Computed values

Crystal, Space group, System, Functional, Remark, ΔE_sub [eV]
Ca2Pt7GaSi3, I-4m2, "La replacing Ca, 1 out of 4", MACE-MPA-0 (machine-learned potential), -, -0.69
niobium(II) sulfide (NbS), P3m1, "Sn replacing Nb, 1 out of 18", SCAN+rVV10, doubtful: it includes the strain energy of another functional's geometry, 3.72
Mg3Cd2Zn3O8, Cm, "Cl replacing O (site 4 of 8), 1 out of 16", DFT-LDA, doubtful: it includes the strain energy of another functional's geometry, 2.89
wurtzite carborundum, -, "Zn replacing Si, 1 out of 18", PET-OMat-S (machine-learned potential), -, 4.02
La2Ni2SbP, P-6m2, "Pt replacing Ni (next to 3 Sb), 1 out of 8", PET-OMat-S (machine-learned potential), -, -0.59
Cu3Au-type PtNi3, -, "Si replacing Pt, 1 out of 8", r2SCAN meta-GGA, -, -0.90
MgCd2Zn3S6, P3m1, "Cl replacing S (site 3 of 6), 1 out of 24", HSE06 hybrid DFT, doubtful: it includes the strain energy of another functional's geometry, 1.19
cubic barium zirconium oxide, Pm-3m, "Rh replacing Zr, 1 out of 7", PET-OMat-S (machine-learned potential), -, 8.38
MgScPt, P31m, "Cd replacing Mg, 1 out of 9", SevenNet-l3i5 (machine-learned potential), doubtful: it relaxed to a cell whose proportions differ from the given one's by over 8%, 0.32
RuSn2, I4/mcm, "Au substituting for Ru, 1 in 8", r2SCAN+rVV10, -, 0.01
Hg2GeSiAs4, I-4, "Ag replacing Hg (site 1 of 2), 1 out of 8", SOGGA, doubtful: it includes the strain energy of another functional's geometry, 0.53
CoNiCuAl2, P3m1, "Pt replacing Cu, 1 out of 6", PET-OMAD-S (machine-learned potential), -, -1.08
B2 PdCu, Pm-3m, "Nb replacing Pd, 1 out of 16", BEEF-vdW, doubtful: it includes the strain energy of another functional's geometry, 0.10
TaMoC2, P3, "Zr replacing Ta (site 1 of 3), 1 out of 9", HSE06 hybrid DFT, doubtful: it includes the strain energy of another functional's geometry, 0.82
yttrium indate (YInO3), P6_3cm, "C replacing O (site 3 of 4), 1 out of 18", r2SCAN meta-GGA, -, 8.62
In5GaP5As, P3m1, "Sb substituting for P (site 4 of 5), 1 in 20", optPBE-vdW, doubtful: it includes the strain energy of another functional's geometry, 0.70